## adsorbate-free Si(100) with tilted dimers in a p(2×2) arrangement, band of the rock of CH3 bonded to Si (mixed with the antisymmetric Si-C stretch of CH3 bonded to Si; the 2nd highest in wavenumber of 3 such; 2 modes per cell) at the reacting site after the step SiMe3(NMe2) → SiMe3* + NMe2*, 1.2 nm² cell
rev-vdW-DF2 results
remark: the product may have lower forms
intensity-weighted average harmonic wavenumber: 725 cm-1

## ordered Hf₀.₅Zr₀.₅O₂ (space group Pc, No. 7), O self-interstitial next to an interstitial H atom, polar orthorhombic phase, Hf and Zr in alternate (001) planes, charge -1, at a 3-fold site of O, C1 symmetry, local vibrational mode: the highest of 3 found about its light atoms, mainly a stretch of O-H
PBEsol at r²SCAN's lattice results
remark: further local modes may be missing; rough, as the stretch pulls hard on its neighbours
harmonic frequency: 2949 cm-1

## OH-terminated α-cristobalite SiO₂(101) with 4.9 single Si-OH groups per nm², band of the torsion of OH bonded to Si (one mode per cell) at the reacting site before the step O-MoCl4* + H2O → O-MoCl3(OH)* + HCl (earlier: MoCl5 binds at O-H and loses Cl as HCl), 1.6 nm² cell
r²SCAN+rVV10 results
remark: such values missed their lab check in r2SCAN+rVV10
harmonic vibrational frequency: 524 cm-1
harmonic frequency of the deuterated isotopologue (D replacing H): 384 cm-1

## monoclinic HfO₂, interstitial Cu atom next to Hf-site Si, charge +1, C1 symmetry, local vibrational mode: the only one, mainly a stretch of O-Si
HSE06 at r²SCAN's lattice results
remark: its lab check passed, but had no case like this; the structure may be metastable in r2SCAN; may lie within the host's longitudinal optical band
harmonic frequency: 860 cm-1

## α-Al₂O₃(0001) (hydroxylated, bridging OH: 15.3 nm⁻²), band of the O-H stretch of OH bonded to two Al (the higher in wavenumber of 2 such; 3 modes per cell) at the reacting site before the step O-H* + MoCl5 → O-MoCl4* + HCl, 1.4 nm² cell
GGA-PBEsol results
remark: such values missed their lab check in r2SCAN+rVV10
intensity-weighted average harmonic wavenumber: 3757 cm-1

## hydroxylated bixbyite In₂O₃(111) surface with 3.4 bridging OH/nm², band of the bend of OH bonded to three In (the higher in wavenumber of 2 such; one mode per cell) at the reacting site after the step O-H* + MoO2Cl2 → O-MoO2Cl* + HCl, 1.8 nm² cell
rev-vdW-DF2 results
remark: such values missed their lab check in r2SCAN+rVV10; the product may have lower forms
harmonic vibrational frequency: 662 cm-1

## wurtzite GaN (space group P6₃mc, No. 186), interstitial H atom next to an interstitial H atom, charge 0, C3v symmetry, local vibrational mode: the 3rd highest of 3, mainly a rattling of the whole H2 molecule
HSE06 at r²SCAN's lattice results
harmonic frequency: 898 cm-1

## AlN(101̄0) surface with each top-layer Al capped by one NH₂ and each top-layer N by one H, band of the symmetric N-C stretch of CH3 bonded to N (mixed with the rock of CH3 bonded to N; 3 modes per cell) at the reacting site after the step N-H* + Hf(NMe2)4 → N-Hf(NMe2)3* + HNMe2, 0.9 nm² cell
r²SCAN+rVV10 results
remark: noisy force constants; the product may have lower forms
intensity-weighted average harmonic wavenumber: 968 cm-1
harmonic frequency of the deuterated isotopologue (D replacing H): 833 cm-1

## beta-Si3N4 (space group P63/m), C on Si's site next to C on Si's site, charge +1, Cs symmetry, local vibrational mode: the 5th highest of 5, mainly a stretch of N-C, in a phonon gap
r²SCAN results
remark: its lab check passed, but had no case like this; may lie within the host's longitudinal optical band
harmonic frequency: 761 cm-1
wavenumber ν̃ in the harmonic approximation with both defect C atoms labelled with C-13 instead of C-12: 754 cm-1

## gaseous PbI2⁺, doublet, rearranged, cation of: lead diiodide
ωB97X-D3(BJ) results
harmonic vibrational frequency of mode 1 of 3 (ascending order): 112 cm-1
harmonic vibrational frequency of mode 2 of 3 (ascending order): 140 cm-1
harmonic vibrational frequency of mode 3 of 3 (ascending order): 196 cm-1

## 4H-SiC (space group P6₃mc, No. 186), C self-interstitial next to a C-on-Si antisite, 4H polytype, charge -1, Cs symmetry, local vibrational mode: the highest of 2, shared by the defect's C and C
RPBE at r²SCAN's lattice results
harmonic frequency: 1316 cm-1

## gaseous BiOF⁻, doublet, anion of: fluorooxobismuth
ωB97X-D3(BJ) results
harmonic vibrational frequency of mode 1 of 3 (ascending order): 186 cm-1
harmonic vibrational frequency of mode 2 of 3 (ascending order): 432 cm-1
harmonic vibrational frequency of mode 3 of 3 (ascending order): 739 cm-1